Computed values

Task: estimate the HSE06+D3(BJ) result for S3Se3SnW2 in Cm, monoclinic (remark: doubtful).
Answer: CBM effective mass 0.52 mₑ

Q: What does r2SCAN give for PbCO2Cl in C2/m (+2% biaxial strain in the (010) plane)?
A: The lattice strain perpendicular to the (010) planes is -0.765 %.